Computed values

DFT (PBEsol) gives TaNbP2 (space group Pmm2) (+1% uniaxial strain along [100], other dimensions held) a mean nearest-neighbour distance of 2.525 angstrom, a shortest P–neighbor distance in the first coordination shell of 2.522 angstrom and a maximum distance from P to its first-shell neighbors of 2.530 angstrom.
r2SCAN meta-GGA predicts that ordered Sn0.25Si0.75 (space group P3m1) (+1.5% shear, axes [11-20] and [0001]) has a mean nearest-neighbour distance of 2.433 angstrom, a shortest Sn–neighbor distance in the first coordination shell of 2.516 angstrom and a maximum distance from Sn to its first-shell neighbors of 2.707 angstrom.
DFT (PBE) predicts that the titanium vanadium niobium oxide TiV2NbO8 (space group Cmm2) (+3% shear, axes [001] and [100]) has a mean nearest-neighbour distance of 1.918 angstrom and a shortest Ti–neighbor distance in the first coordination shell of 1.919 angstrom.
r2SCAN meta-GGA gives a 2D sheet of hafnium pentatelluride (biaxially strained in plane by +1.5%) a mean nearest-neighbour distance of 2.892 angstrom, a geometric thickness (center to center of the outermost atoms) of 5.354 angstrom, a shortest Hf–neighbor distance in the first coordination shell of 2.969 angstrom and a maximum distance from Hf to its first-shell neighbors of 2.998 angstrom.
DFT (PBEsol) predicts that NiCu intermetallic (space group R-3m) (cell parameters taken from IrCu) has a mean nearest-neighbour distance of 2.617 angstrom and an average distance from the Ni site to its 12 nearest neighbors of 2.639 angstrom.
DFT (PBE) gives a 2D sheet of SnZrSe2Te2 (biaxially strained in plane by +2.4%) a mean nearest-neighbour distance of 2.808 angstrom, a geometric thickness (center to center of the outermost atoms) of 3.675 angstrom, a shortest Te–neighbor distance in the first coordination shell of 2.931 angstrom and a maximum distance from Te to its first-shell neighbors of 3.052 angstrom.
PBE+D3(BJ) predicts that TaTiS3Te (space group P3m1) (on the lattice of TaMoS3Te) has a mean nearest-neighbour distance of 2.495 angstrom and an average distance from the Ti site to its 6 nearest neighbors of 2.407 angstrom.
DFT (PBE) predicts that the hafnium cobalt carbide HfCo3C2 (space group P6/mmm) (cell parameters taken from HfCo3B2) has a mean nearest-neighbour distance of 2.184 angstrom and an average distance from the C site to its 6 nearest neighbors of 2.066 angstrom.